Computed values

Crystal	Symmetry	Case	Functional	Remark	Result
(110)-oriented In3Pu surface	No. 221	top layer half a plane of In, then PuIn	DFT (r2SCAN)	-	sphere-integrated magnetic moment of the topmost plutonium atoms 5.35 Bohr magnetons
NiPt2	I4/mmm	(103) surface, ending in NiPt2 over NiPt2	DFT (r2SCAN)	-	sphere-integrated magnetic moment of the topmost platinum atoms 0.22 Bohr magnetons; sphere-integrated magnetic moment of the topmost nickel atoms 1.20 Bohr magnetons
(001)-oriented Cr2Cu5O10 surface	No. 2	top layer O, then O and Cu	DFT (r2SCAN)	-	sphere-integrated magnetic moment of the topmost copper atoms 0.23 Bohr magnetons
(110)-oriented In2Co3O8 surface	No. 12	top layer O, then O and In	DFT (r2SCAN)	-	sphere-integrated magnetic moment of the topmost cobalt atoms 1.79 Bohr magnetons
(010)-oriented IrMn5 surface	No. 65	top layer 2 Mn, then MnIr	DFT (r2SCAN)	-	sphere-integrated magnetic moment of the topmost manganese atoms 4.04 Bohr magnetons
(112)-oriented PtAgF6 surface	No. 2	top layer F, then F and 4 F	DFT (r2SCAN)	-	sphere-integrated magnetic moment of the topmost silver atoms 0.38 Bohr magnetons
(101)-oriented CoMn3 surface	No. 139	top layer half a plane of Mn, then Mn, Mn and Co	DFT (r2SCAN)	-	sphere-integrated magnetic moment of the topmost manganese atoms 3.88 Bohr magnetons
(100)-oriented PtNi2 surface	No. 12	top layer NiPt, then 2 Ni	DFT (r2SCAN)	-	sphere-integrated magnetic moment of the topmost nickel atoms 1.09 Bohr magnetons; sphere-integrated magnetic moment of the topmost platinum atoms 0.37 Bohr magnetons
(110)-oriented Al8Fe3 surface	No. 15	top layer Al, then FeAl	DFT (r2SCAN)	-	sphere-integrated magnetic moment of the topmost iron atoms 2.55 Bohr magnetons
(010)-oriented LiO8 surface	No. 10	top layer half a plane of O, then 2 O and LiO2	r2SCAN+rVV10	-	sphere-integrated magnetic moment of the topmost oxygen atoms 0.54 Bohr magnetons
(100)-oriented CrMo4Si3 surface	No. 140	top layer Mo, then Si	DFT (r2SCAN)	-	sphere-integrated magnetic moment of the topmost chromium atoms 2.06 Bohr magnetons
CuWO4 (copper(II) tungstate)	No. 2	(221)-oriented surface, top layer 2 O, then CuO	DFT (r2SCAN)	-	sphere-integrated magnetic moment of the topmost copper atoms 0.61 Bohr magnetons
(111)-oriented cubic MoBaO3 surface	-	top layer half a plane of Mo, then BaO3	DFT (r2SCAN)	-	sphere-integrated magnetic moment of the topmost molybdenum atoms 1.26 Bohr magnetons
(100)-oriented FeZrSi surface	No. 62	top layer Zr, then Fe	DFT (r2SCAN)	-	sphere-integrated magnetic moment of the topmost iron atoms 1.61 Bohr magnetons
(10-11)-oriented PdGeF6 surface	No. 148	top layer half a plane of Pd, then F	DFT (r2SCAN)	-	sphere-integrated magnetic moment of the topmost palladium atoms 0.01 Bohr magnetons
(111)-oriented Heusler MnNi2Ge surface	-	top layer half a plane of Mn, then Ni	DFT (r2SCAN)	-	sphere-integrated magnetic moment of the topmost manganese atoms 4.01 Bohr magnetons; sphere-integrated magnetic moment of the topmost nickel atoms 0.34 Bohr magnetons
(010)-oriented Yb2(C2O4)(HPO3)2·4H2O surface	No. 2	top layer H, then O, O, H, H and P	DFT (r2SCAN)	-	sphere-integrated magnetic moment of the topmost ytterbium atoms 0.93 Bohr magnetons
Y2Fe2B2C	C2/m	(001) surface, ending in Y over B	DFT (r2SCAN)	-	sphere-integrated magnetic moment of the topmost iron atoms 0.95 Bohr magnetons
Co9Si4B2	I-42m	(100) surface, ending in 2 Co over 2 Si	DFT (r2SCAN)	-	sphere-integrated magnetic moment of the topmost cobalt atoms 1.48 Bohr magnetons
(1-10)-oriented γ-copper(II) pyrovanadate surface	-	top layer Cu2O, then 3 O	DFT (r2SCAN)	-	sphere-integrated magnetic moment of the topmost copper atoms 0.61 Bohr magnetons
(111)-oriented L21 AlCrCo2 surface	-	top layer half a plane of Al, then Co	DFT (r2SCAN)	-	sphere-integrated magnetic moment of the topmost cobalt atoms 1.57 Bohr magnetons; sphere-integrated magnetic moment of the topmost chromium atoms 1.90 Bohr magnetons
(100)-oriented Bi2AlTi4 surface	No. 140	top layer Ti, then Bi	DFT (r2SCAN)	-	sphere-integrated magnetic moment of the topmost titanium atoms 0.90 Bohr magnetons
SrCr2As2	I4/mmm	(101) surface, ending in As over Cr	DFT (r2SCAN)	-	sphere-integrated magnetic moment of the topmost chromium atoms 3.26 Bohr magnetons
BaPr2NiO5	Immm	(010) surface, ending in 2 O over BaPr2NiO	r2SCAN+U	4f moments left out	sphere-integrated magnetic moment of the topmost nickel atoms 1.57 Bohr magnetons
AgRuF6	R-3	(10-14) surface, ending in F over F	DFT (r2SCAN)	-	sphere-integrated magnetic moment of the topmost ruthenium atoms 1.56 Bohr magnetons
(010)-oriented kagome-staircase nickel orthovanadate surface	-	top layer half a plane of O, then NiVO2	r2SCAN+U	-	sphere-integrated magnetic moment of the topmost nickel atoms 1.57 Bohr magnetons
(10-10)-oriented VNb3Se6 surface	No. 182	top layer half a plane of Nb2Se4, then Nb2VSe4	DFT (r2SCAN)	-	sphere-integrated magnetic moment of the topmost vanadium atoms 2.11 Bohr magnetons
MnFe(BO3)2	P-1	(102) surface, ending in O over O and MnFeB2O2	r2SCAN+U	-	sphere-integrated magnetic moment of the topmost manganese atoms 3.29 Bohr magnetons; sphere-integrated magnetic moment of the topmost iron atoms 3.89 Bohr magnetons
(100)-oriented Mo3Fe2AgO12 surface	No. 2	top layer O, then O and Ag	r2SCAN+U	-	sphere-integrated magnetic moment of the topmost iron atoms 3.89 Bohr magnetons
(0001)-oriented Ru3YbB2 surface	No. 191	top layer half a plane of YbB2, then 3 Ru	DFT (r2SCAN)	-	sphere-integrated magnetic moment of the topmost ytterbium atoms 0.24 Bohr magnetons
Heusler Ni2MnSb	Fm-3m	(110) surface, ending in Ni2MnSb over Ni2MnSb	DFT (r2SCAN)	-	sphere-integrated magnetic moment of the topmost manganese atoms 4.12 Bohr magnetons
MgV2O4	I41/a	(110) surface, ending in half a plane of Mg over V2O4, pattern: 1 of 2 that end so	r2SCAN+U	-	sphere-integrated magnetic moment of the topmost vanadium atoms 1.46 Bohr magnetons